When Al5N3PAs [Imm2] ((010) in-plane biaxial strain of +1%) is calculated with PET-OMat-S (machine-learned potential), the energy relative to the unstrained cell is 1.834 meV/atom and the mean in-plane stress, positive in tension is 2.009 GPa.
We ran GAM on GaIn5N2As4 [Cm] ((010) in-plane biaxial strain of -1%) and found that its energy relative to the unstrained cell is 1.772 meV/atom and its mean in-plane stress, positive in tension is -1.004 GPa.
We ran r2SCAN on zircon-type scandium vanadate [I4_1/amd] ((001) in-plane biaxial strain of +3%) and found that its energy relative to the unstrained cell is 16.25 meV/atom and its mean in-plane stress, positive in tension is 7.141 GPa.
We ran MACE-MPA-0 (machine-learned potential) on Mg3Sn3Se2Te4 [C2/m] (+1% uniaxial strain along [001]) and found that its energy relative to the unstrained cell is 0.386 meV/atom and its uniaxial stress, positive in tension is 0.437 GPa.
When SnGa5La3O14 [P321] ((0001) in-plane biaxial strain of -1%) is calculated with PBEsol, the energy relative to the unstrained cell is 1.900 meV/atom and the mean in-plane stress, positive in tension is -2.100 GPa.
We ran r2SCAN on orthorhombic indium vanadate ((001) in-plane biaxial strain of +3%) and found that its energy relative to the unstrained cell is 13.89 meV/atom and its mean in-plane stress, positive in tension is 5.433 GPa.
We ran GFN1-xTB (tight binding) on TiW2S5Te [Cm] ((001) in-plane biaxial strain of +0.5%) (remark: doubtful: it relaxed to a cell whose proportions differ from the given one's by over 8%) and found that its energy relative to the unstrained cell is 0.367 meV/atom and its mean in-plane stress, positive in tension is 0.651 GPa.
We ran PET-OMat-S (machine-learned potential) on magnesium acetylide (MgC2) [P4_2/mnm] ((100)-plane biaxial strain: +3%, cell clamped out of plane) and found that its energy relative to the unstrained cell is 10.38 meV/atom and its mean in-plane stress, positive in tension is 3.968 GPa.
We ran PBEsol on Cu3Sr2O5 [Immm] ((001)-plane biaxial strain: -2.25%, cell clamped out of plane) (remark: doubtful) and found that its energy relative to the unstrained cell is 12.75 meV/atom.
When Ga3AlPAs3 [P3m1] (+1% biaxial strain in the (10-10) plane) is calculated with CHGNet 0.3.0 (machine-learned potential), the energy relative to the unstrained cell is 0.833 meV/atom and the mean in-plane stress, positive in tension is 0.570 GPa.
When Ni3Hf3Ge2Si [P-62m] ((10-10) in-plane biaxial strain of +3.6%) is calculated with r2SCAN (remark: doubtful), the energy relative to the unstrained cell is 29.58 meV/atom.
We ran GFN1-xTB (tight binding) on CdPb3SeTe3 [Cm] ((001) in-plane biaxial strain of +1%) and found that its energy relative to the unstrained cell is 1.794 meV/atom and its mean in-plane stress, positive in tension is 0.990 GPa.